crystal & symmetry & functional & electronic permittivity in r2SCAN & observed \\
\hline
SnSb₄O₁₂ & Pbcn, No. 60 & r²SCAN, on the structure from r²SCAN & 3.37 & - \\
CaBeGe2As4 & I-4 & r²SCAN, on the structure from B3LYP & 12.55 & - \\
wolframite-type magnesium wolframate & - & r²SCAN, on the structure from HSE06 & 4.06 & - \\
In₆Se₃S₂ & P2₁/m, No. 11 & r²SCAN, on the structure from r²SCAN+rVV10 & 10.40 & - \\
rock-salt CaO & Fm-3m & r²SCAN, on the structure from r²SCANh & 3.52 & electronic permittivity 3.28 (square of refractive index, labelled sodium D line) \\
KSbS₂ & C2/c, No. 15 & r²SCAN, on the structure from HSE06+D3 & 5.60 & - \\
Li₂CdGeS₄ & Pmn2₁, No. 31 & r²SCAN, on the structure from r²SCAN & 4.54 & - \\
Ag₂BeSiTe₄ & I4̄2m, No. 121 & r²SCAN, on the structure from r²SCANh & 9.32 & - \\